r2SCAN+rVV10 run on bare Mo(110), tricarbonyl(trimethylenemethane)ruthenium adsorbed, 1.12 nm² cell (remark: the adsorbed molecule has a nearly broken bond) finished: shortest adsorbate–surface C–Mo distance (C of the adsorbate, Mo of the surface) = 2.08 angstrom, shortest adsorbate–surface O–Mo distance (O of the adsorbate, Mo of the surface) = 2.05 angstrom, shortest adsorbate–surface Ru–Mo distance (Ru of the adsorbate, Mo of the surface) = 3.08 angstrom, percentage elongation of the most stretched Ru-C bond of the adsorbate = 74 %, adsorbate net charge from Bader analysis = -3.07 e
transition-state theory on optB88-vdW//r2SCAN+rVV10 run on amorphous Si3N4 surface with 4.3 NH2 nm⁻² and 4.3 NH nm⁻², reaction SiMe3(NHSiMe3) → hmds* + H* (by N-H scission, opening one of the surface's Si-N bonds; SiMe3(NHSiMe3) = hexamethyldisilazane), A = 1.16 nm², P = 10 Pa (remark: r2SCAN+rVV10 missed its lab check on sticking probabilities; its edge-sharing tetrahedra may be unusually reactive; one patch of a glass that a learned potential made; the saddle covers only part of the step; the slab has a lower form; with estimated vibrations) finished: decadic logarithm of the rate coefficient in s⁻¹ for reaction out of the adsorbed state at 250 °C = -9.0
PBE0-D3(BJ)//ωB97X-D3(BJ) run on the gas-phase dissociative electron attachment e⁻ + SiH3(NC4H8) → SiH2(NC4H8) + H⁻, ligand: pyrrolidino (remark: not checked against measurements) finished: thermodynamic threshold (T = 0 K) = 2.97 eV
ωB97M-V/SMD//B3LYP-D4 run on intermediate in the aqueous oxidation of the Si-Si bond of SiH2(SiH3)-SiH3 (a cluster model of silicon) by H2O2 with F⁻, 3 further explicit waters, etchant at 1 mol/L, its parts already together, multistep oxidation; at this point: with the bond whole finished: WBI of the Si–Si bond to the leaving group = 0.94, IAO charge on the central Si atom = 0.15 e, IAO charge on the leaving Si = 0.52 e
r2SCAN run on coincidence interface of B20 CoSi(001) with TiN(001), near-coincidence 4:9 cell, rotated through 0°, TiN layer under -2.4% and -2.4% in-plane strain (remark: this method missed its lab check; an idealized interface; the interface was relaxed in a higher electronic state) finished: work of adhesion per unit area = 1.19 J m-2
RPBE//r2SCAN+rVV10 run on hydroxylated monoclinic HfO2(001), with 7.6 bridging OH per nm², after replacing 3.8 OH per nm² by Br, 1.05 nm² cell finished: ΔV_vac relative to the unmodified surface, referenced to the bulk-like potential in the slab interior = 1.08 eV
r2SCAN run on HfO2 in the polar orthorhombic Pca2_1 structure doped with Sn at 6.25% of cation sites and containing uncompensated O vacancies at 3.12% of O sites, stress-free, Hf30Sn2O62 SQS supercell, one configuration (remark: not checked against measurements) finished: lattice parameter a = 5.268 angstrom, b-axis lattice constant = 5.017 angstrom, c-axis lattice constant = 5.079 angstrom
optB88-vdW//rev-vdW-DF2 run on C_ad on Cu(111) (remark: the same calculation in rev-vdW-DF2 missed its lab check) finished: E_f (vs. CH4(g), H2(g)) = 3.91 eV
transition-state theory on optB88-vdW//r2SCAN+rVV10 run on amorphous Al2O3 with 7.2×10¹⁴ OH/cm², reaction O-H* + GaMe3 → O-GaMe2* + CH4 (GaMe3 = trimethylgallium), A = 1.11 nm², P = 10 Pa (remark: r2SCAN+rVV10 missed its lab check on sticking probabilities; includes a surface proton's move; one patch of a glass that a learned potential made; the slab has a lower form) finished: Arrhenius E_a of the reaction from the adsorbed state at 250 °C = 0.28 eV, decadic logarithm of the rate coefficient in s⁻¹ for reaction out of the adsorbed state at 250 °C = 10.3
ωB97M-V//ωB97X-D3(BJ) run on gas-phase ion-pair formation e⁻ + Mo(EtCp)(CO)2 → Mo(EtCp)(CO)⁻ + CO⁺ + e⁻ (remark: not checked against measurements; a ground state's spin is unsure) finished: thermodynamic threshold (T = 0 K) = 15.50 eV
r2SCAN+rVV10 on rev-vdW-DF2 geometries run on bare monoclinic WO3(001), ordered monolayer of the amine C6H7N (R-NH2 → RNH2*, R = phenyl), 3.69 molecules per nm², 2 per cell (remark: not checked against measurements) finished: reaction energy per molecule relative to the uncoated surface and gas-phase molecules (negative = favorable) = -1.63 eV
LAK on r2SCAN geometries run on a-InGaZnO4 cooled at a rate of 270 × 10¹² K/s, O atom (bonded to 1 In, 2 Ga and 1 Zn at 1.85 to 2.34 Å), quenched sample no. 5, free of defects (remark: such values missed their lab check; a learned potential made the glass) finished: ¹⁷O NMR quadrupolar coupling parameter C_Q = 3.48 MHz